LaY2Ni (P4/mmm); r2SCAN; ΔHf: -0.13 eV/atom
Pd9CuAl2 (P4/mmm); r2SCAN; Vzz(Cu): 0.18 ×10²¹ V/m²; ηQ(Cu): 0.00; magnitude of e²qQ/h at the Cu site: 0.946 MHz; Cu NQR frequency ν_NQR (highest line): 0.473 MHz; Vzz(Al): -0.16 ×10²¹ V/m²; ηQ(Al): 0.00
intermetallic ZrNiAl₃ (P2₁/m); r2SCAN; average QTAIM atomic volume of Zr: 16.9 Å3; average QTAIM atomic volume of Ni: 26.3 Å3; average QTAIM atomic volume of Al: 12.0 Å3
intermetallic Rh₄Pt (Immm); r2SCAN; L* value: 92; CIELAB red-green coordinate a*: 0.00; CIELAB b* (+ yellow, − blue): 3; chroma (C*ab): 3
calcium nickel boride (CaNi₁₂B₆) (R3̄m); r2SCAN; G-modulus: 104 GPa; Young's modulus (Y): 266 GPa; Poisson ratio (ν): 0.27; ρ: 7.12 g/cm^3; hydrostatic bulk modulus: 195 GPa; AU: 0.12
LaScNi2Ga2 (P-3m1); r2SCAN; number of electrons in occupied 3d states per Ni atom: 8.8; centroid of the occupied Ni 3d PDOS (EF = 0): -1.81 eV; number of electrons in occupied 4s states per Ga atom: 1.3; centroid of the occupied Ga 4s PDOS (EF = 0): -6.54 eV; number of electrons in occupied 4p states per Ga atom: 2.5; centroid of the occupied Ga 4p PDOS (EF = 0): -2.26 eV
Fe4NiGe2 (R-3m); r2SCAN; stiffness coefficient c11: 276 GPa; stiffness coefficient c12: 136 GPa; stiffness coefficient c13: 91.1 GPa; stiffness coefficient c33: 211 GPa; stiffness coefficient c44: 50.5 GPa; stiffness coefficient c14: 17.0 GPa
silver gallium sulfide (Ag₃GaS₃) (P2₁/c); r2SCAN; Vzz(Ga): 4.29 ×10²¹ V/m²; ηQ(Ga): 0.94; magnitude of e²qQ/h at the Ga site: 17.7 MHz; Ga NQR frequency ν_NQR (highest line): 10.1 MHz
barium tantalum hydride (BaTaH₇) (P2₁); r2SCAN; hole eff. mass (5° from a): 0.75 m_0; mh* (∥ b): 2.4 m_0; mh* (5° from c*): 8.2 m_0
YMgIr2Ga2 (P-3m1); r2SCAN; Vzz(Y): -3.53 ×10²¹ V/m²; ηQ(Y): 0.00; Vzz(Mg): 1.63 ×10²¹ V/m²; ηQ(Mg): 0.00; magnitude of e²qQ/h at the Mg site: 7.84 MHz; Mg NQR frequency ν_NQR (highest line): 2.35 MHz
Sn (Pm3̄m); r2SCAN; bare plasma frequency ωpl: 10.40 eV; square root of the mean-square Fermi velocity: 14.8 ×10⁵ m/s; ρλ: 7.02 ×10⁻¹⁶ Ω m²
Ba6RhPdAu2 (R3); r2SCAN; number of electrons in occupied 5p states per Ba atom: 6.0; centroid of the occupied Ba 5p PDOS (EF = 0): -14.10 eV; number of electrons in occupied 4d states per Rh atom: 9.1; centroid of the occupied Rh 4d PDOS (EF = 0): -1.61 eV; number of electrons in occupied 4d states per Pd atom: 9.7; centroid of the occupied Pd 4d PDOS (EF = 0): -2.58 eV